Calculated properties

[r2SCAN] hexagonal PbIr4Te3 (P63/mmc): cell volume per atom = 20.4 A^3/atom